First-principles data

According to r²SCAN, copper segregated at the Mo(110)∥N-terminated wz-AlN(000-1) coincidence interface (one solute atom per 0.84 nm², matched at 6:5 surface cells, rotated by 19.5°, AlN strained by 1.4% and -0.6%) (remark: not checked against measurements; an idealized interface, with no sites tried inside the AlN) has a segregation energy from a substitutional site in bulk Mo (negative if bound) (most stable site) of -0.92 eV.
According to r2SCAN+rVV10, a top Mn atom (originally bonded to 5 Cl) carrying 2 acnac (the surface has 2 Cl fewer; acnac = 4-iminopent-2-en-2-olate) on (10-14) facet of MnCl2 (1.58 nm² cell) has a Bader charge of the Mn atom of 1.50 e, a total Bader charge of the ligands of -1.40 e, an outward displacement of the Mn atom of 0.40 Å, a length of the Mn atom's shortest bond to the surface of 2.57 Å and a number of the Mn atom's remaining bonds to the surface of 3.
At the PBEsol level, the band of the scissor of CH2 bonded to C and Zn (one mode per cell) at the reacting site after the step ZnEt2 → ZnEt* + Et* on clean Ir(111) (1.0 nm² cell) (remark: such values missed their lab check in r2SCAN+rVV10; the product may have lower forms) shows a harmonic wavenumber of 1377 cm-1.
According to RPBE-D3(0) on r2SCAN+rVV10 geometries, one He atom on free-standing monolayer 1H-MoS2 with a vacancy of one Mo and all its six S neighbours (remark: r2SCAN+rVV10 missed its lab check on the few such cases measured) has an adsorption energy (in its physisorption well, negative if bound) of -0.033 eV.
According to r2SCAN ΔSCF, the metal atom (of those within 4 Å) whose 1s level changes most at an O vacancy (charge +2) in amorphous In-Ga-Zn oxide (In:Ga:Zn = 1:3:6) (remark: not checked against measurements; a learned potential made the glass; some sites aren't minima in HSE06; some sites include a lasting rearrangement of the glass) has a scatter (1σ) of the core-level Zn 2p binding-energy shift (over 24 sites where that is Zn) of 0.41 eV.
According to HISS, Zr on Si's site next to a vacancy of O in alpha-quartz SiO2 (P3221) (net spin 1 μB at charge +1 and 0 μB at charge 0) (remark: one charge is never the lowest (negative U); such values missed their lab check) has an emission width at 0 K (electron capture at charge +1) of 0.72 eV and an emission width at 0 K (hole capture at charge 0) of 0.70 eV.
According to PBEsol ΔSCF on r2SCAN+rVV10 geometries, a surface Hf atom (bonded to 5 O, and to O of the adsorbate; 2.0 Å below the adsorbate-free surface's top heavy atom) beside intact adsorbed EtOH on bare, unpassivated amorphous HfO2 (coverage 0.84 per nm²) (remark: its lab check passed, but had no case like this; one small patch, and a learned potential made the glass; at best metastable, as a reacted form is lower; less sure for a transition metal in a compound) has a core-level Hf 4f7/2 binding-energy shift (relative to the substrate's own line) of 0.10 eV.
At the DD-PBE0 on r2SCAN geometries level, interstitial Ti in amorphous AlN (charge +1, Fermi level at mid-gap, mean over cells' lowest sites) (remark: not checked against measurements; a learned potential made the glass; an electronic state is unsure) shows a solution energy (against a free Ti atom) of -4.48 eV.
At the r²SCAN level, an O atom (bonded to 3 In; 3.07 Å from the defect) at an O vacancy with one H 3.7 Å away (charge -1; as H on metal; the missing O was bonded to 2 In and 1 Ga; the metals nearest to the vacant site are In at 2.0 Å, In at 2.0 Å, In at 3.4 Å, In at 3.4 Å and In at 3.5 Å) in a-InGaO (In:Ga = 3:1) (remark: such values missed their lab check; a learned potential made the glass; metals trap two of the electrons, and in HSE06 such forms are almost never as stable as charge +1) shows a quadrupole coupling C_Q of ¹⁷O of 5.43 MHz and a field-gradient asymmetry η of 0.10.
According to r²SCAN, ZnO:Bi (P63mc, [Bi] = 2.6×10²¹ cm⁻³, 6.25% of Zn sites) (periodic array of neutral dopants, at the undoped r2SCAN lattice) (remark: not checked against measurements) has a change from spin-orbit coupling in the Fermi level's depth in the band (undoped host with as many electrons in rigid bands) of 0.000 eV.
At the HSE06 ΔSCF on r2SCAN+rVV10 geometries level, a Si atom (in C3H9Si; bonded to 3 C, and to O of the surface) of reacted SiMe3Cl (split into C3H9Si (on O) and Cl (on Zn)) on bare wurtzite ZnO(10-10) (coverage 0.75 per nm²) (remark: its lab check passed, but had no case like this; other products may be lower) shows a core-level Si 2p3/2 binding energy (from the vacuum level of the adsorbate-free surface, calibrated to one measured line) of 106.17 eV.
According to binary-encounter-Bethe (BEB) theory on G0W0 levels//ωB97X-D3(BJ), gaseous BMe(OH2) (name: aqua(methyl)boron) (remark: not checked against measurements) has an electron energy at the peak of the ionization cross section of 75 eV.
According to ωB97M-V/SMD//B3LYP-D4, the second TS in the aqueous Si-O bond-breaking reaction between H3PO4 and the Si(OH)F2-OSiH3 cluster model of SiO2 (4 further explicit waters, etchant at 1 mol/L, associative path; at this point: H transfer) has a Si-O Wiberg bond order (bond to the leaving group) of 0.46, an intrinsic atomic orbital charge on the central Si of 1.97 e and an intrinsic atomic orbital charge on the leaving O of -0.90 e.
At the HSE06 ΔSCF on r2SCAN geometries level, a Ga atom (with a share of the trapped electrons; neighbours O at 1.88, 1.90 and 1.94 Å; H at 1.96 Å; nearest metal In at 2.74 Å; 1.61 Å from the defect) at an O vacancy holding one H (charge -1; as H on metal; the missing O was bonded to 2 In and 2 Ga; nearest metals Ga at 1.6 Å, In at 2.1 Å, Ga at 2.2 Å, In at 2.8 Å and Zn at 3.4 Å) in non-crystalline In–Ga–Zn oxide with [In]:[Ga]:[Zn] = 3:2:1 (remark: not checked against measurements; a learned potential made the glass; it may ionize in a larger cell; metals trap two of the electrons, and in HSE06 such forms are almost never as stable as charge +1; without the cell's charged background, about 0.2 eV higher per unit of positive charge) shows a core-level Ga 2p binding-energy shift (relative to its element's mean in the defect-free film) of -0.45 eV.
At the PBEsol at r2SCAN's lattice level, a P–P defect pair (P_N–P_N) in gallium(III) nitride (GaN) (charge +2, Cs symmetry, local vibrational mode: the highest of 4, mainly a stretch of Ga-P, in a phonon gap) (remark: its lab check passed, but had no case like this) shows a harmonic wavenumber of 467 cm-1.
At the RPBE level, NiSi2 (Fm-3m) (fluorite-type structure, in tension along [110], other stresses relaxed) shows a true tensile stress (at 1% tensile strain) of 1.19 GPa, a true tensile stress (at 2.5% tensile strain) of 2.91 GPa, a true tensile stress (at 5% tensile strain) of 5.41 GPa, a true tensile stress (at 7.5% tensile strain) of 7.94 GPa, a true tensile stress (at 10% tensile strain) of 10.6 GPa and a true tensile stress (at 12.5% tensile strain) of 13.0 GPa.
According to r2SCAN ΔSCF, a Ga atom (neighbours O at 1.92, 1.95, 2.06 and 2.09 Å; H at 1.54 Å; nearest metal Ga at 3.02 Å; 1.54 Å from the defect) at an O vacancy holding one H (charge -1; as H on metal; the missing O was bonded to 3 Ga; nearest metals Ga at 1.6 Å, Ga at 1.7 Å, Ga at 2.1 Å, Ga at 3.2 Å and Ga at 3.6 Å) in a-GaZnO (Ga:Zn = 5:1) (remark: not checked against measurements; a learned potential made the glass; metals trap two of the electrons; without the cell's charged background, about 0.2 eV higher per unit of positive charge) has a core-level Ga 2p binding-energy shift (relative to its element's mean in the defect-free film) of -0.39 eV.
At the RPBE//r2SCAN+rVV10 level, the reaction 1/2 F2(g) → F(surface) on initially bare Au(111), after adsorbing 3.4 F per nm² (0.87 nm² cell) (remark: r2SCAN+rVV10 missed its lab check) shows a mean reaction energy (from zero up to this coverage) of -1.31 eV and a mean reaction energy (from 1.1 per nm² up to this coverage) of -1.28 eV.
At the r2SCAN+rVV10//rev-vdW-DF2 level, AlH(CH3) on Al/Ir-terminated IrAl(110) in the presence of preadsorbed PF3 (2.9 × 10¹⁴ cm⁻²) (1.02 nm² cell) (remark: the same calculation in rev-vdW-DF2 missed its lab check on clean surfaces; a bond is so stretched that an adsorbate may be little more than its pieces) shows a formation energy (against Al(s) and CH4(g)) of -1.99 eV and a change in adsorption energy from the clean surface (positive if weaker) of 0.13 eV.
According to optB88-vdW//rev-vdW-DF2, the reaction (CH3)3CNH2* → CH3C(CH2)(CH3)NH2* + H* on Ru(0001) precovered with 0.6 cymene per nm² (1.59 nm² cell, cymene: p-cymene) (remark: the same calculation in rev-vdW-DF2 missed its lab check on clean surfaces' barriers; the clean surface's cell may differ in width) has an energy of the transition state less that on the clean surface, both relative to the gas of 0.20 eV.
At the r²SCAN level, Ni3 Sn4 (No. 12) (Ni3Sn4-type structure, axes b < c < a, β = 105°, in tension along [001], other stresses relaxed) shows a volume change (at 1% tensile strain) of 0.4 %, a volume change (at 2.5% tensile strain) of 0.9 %, a volume change (at 5% tensile strain) of 1.8 %, a volume change (at 7.5% tensile strain) of 2.7 %, a volume change (at 8.8% tensile strain) of 3.1 % and a volume change (at 10% tensile strain) of 3.4 %.
At the r2SCAN + T-matrix level, a K-on-C substitution in 3C-carborundum (No. 216) (charge +3) (remark: not checked against measurements; the defect's scattering is probably a little low; a charged defect's resonance can depend on the cell's size) shows a lowest resonant phonon-scattering frequency (sharp or broad, from the scattering phase shifts) of 3.2 THz.
At the TASK on r2SCAN geometries level, MgZnO2 (Pmc21) with Mo on 12.5% of the Mg sites (2.6×10²¹ cm⁻³) (ordered alloy, periodic array of neutral dopants, at the undoped r2SCAN lattice, site symmetry 1, no spin-orbit coupling) (remark: not checked against measurements; the host is distorted throughout the cell; another form is close in energy, and other methods may prefer it; the conduction band edge is ill-defined) shows a shift on doping of the lowest level into which the conduction band edge splits (majority spin) of -1.973 eV, a spectral weight of the lowest level into which the conduction band edge splits (majority spin) of 23 %, a shift on doping of the second-lowest level into which the conduction band edge splits (majority spin) of 0.295 eV, a spectral weight of the second-lowest level into which the conduction band edge splits (majority spin) of 28 %, a shift on doping of the third-lowest level into which the conduction band edge splits (majority spin) of 0.723 eV and a spectral weight of the third-lowest level into which the conduction band edge splits (majority spin) of 27 %.
According to LAK on r2SCAN geometries, a Zn atom (bonded to 4 O; 3.55 Å from the defect) at interstitial H (charge -1; as a hydroxyl; nearest metals Zn at 2.5 Å, In at 2.7 Å, Zn at 2.7 Å, Zn at 2.8 Å and In at 3.1 Å) in non-crystalline In–Ga–Zn oxide with [In]:[Ga]:[Zn] = 2:1:3 (remark: such values missed their lab check; a learned potential made the glass; metals trap two of the electrons, and in HSE06 such forms are almost never as stable as charge +1; includes a lasting rearrangement of the glass) has a quadrupole coupling C_Q of ⁶⁷Zn of 13.7 MHz.